Computed values

Calculations on CH2CCHCCH2 adsorbed on NiSi(111) exposing both Ni and Si atoms with rev-vdW-DF2 yield a closest C(ads)–Si(surf) contact of 1.93 angstrom, a closest C(ads)–Ni(surf) contact of 2.16 angstrom and a maximum C-C bond length within the adsorbate of 1.55 angstrom.